Task: estimate the DFT (LDA) result for CsNaMg2As2 [P4mm] (remark: without LO-TO splitting).
Answer: highest Γ-point phonon frequency 303 cm⁻¹

Task: estimate the DFT-HSE06 result for bismuth scandium telluride (BiSc₃Te₆) [R3m].
Answer: computed energy gap 0.77 eV

Task: estimate the SOGGA result for scandium indium aluminum nitride (Sc₂InAlN₄) [Pm].
Answer: V/N 13.2 Å3/atom

Task: estimate the SevenNet-0 (machine-learned potential) result for Co₂Ni₃Ag intermetallic [P4/mmm] (+1.5% biaxial strain in the (001) plane) (remark: without LO-TO splitting).
Answer: highest Γ-point phonon frequency 265 cm⁻¹

Q: What does DFT-HSE06 give for lithium mercury bismuth fluoride (LiHgBiF₆) [P3] (+1% uniaxial strain along [0001], other dimensions held)?
A: The computed minimum direct band gap is 5.479 eV.

Q: What does WC give for ReSSe [F4̄3m]?
A: The V/N is 18.5 Å3/atom.

Task: estimate the DFT-r2SCAN result for BaEuRu₂Ir₂Ge₄ [C222].
Answer: ΔH_f -0.65 eV per atom

Task: estimate the DFT-r2SCAN result for BaSr₄N₂O₂ [C2/m] (remark: doubtful: two programs disagree under PBEsol).
Answer: length of lattice vector c 8.269 Å